Task: estimate the G0W0+BSE result for GeSe2 (I-42d).
Answer: median of the energy distribution of optical transitions 5.407 eV

Task: estimate the hybrid DFT (HSE06) result for Cd2Zn2S2SeTe (P-4) (periodic 2/2 multilayer).
Answer: median of the energy distribution of optical transitions 6.367 eV